Computed values

According to r2SCAN with HSE06 band edges, a Ca-on-Sc antisite defect (Ca_Sc) in orthorhombic CaS4Sc2 (space group Pnma) (Wyckoff 4c, x = 0.06, y = 0.25, z = 0.39, in the chemical potential limit that most favors the defect) (remark: further charges may be stable) has a defect formation enthalpy with the Fermi energy at midgap of 0.50 eV.
According to r2SCAN with HSE06 band edges, Cd vacancy in Mg2CdS3 (space group Fdd2) (in the growth that favours it most) (remark: further charges may be stable) has a defect formation energy ΔHD,q (q = +4, EF = EV) of 0.78 eV, a defect formation energy ΔHD,q (q = +3, EF = EV) of 0.82 eV, a defect formation energy ΔHD,q (q = +2, EF = EV) of 1.01 eV, a defect formation energy ΔHD,q (q = +1, EF = EV) of 2.37 eV, a defect formation energy ΔHD,q (q = 0, EF = EV) of 3.13 eV and a defect formation energy ΔHD,q (q = -1, EF = EV) of 3.97 eV.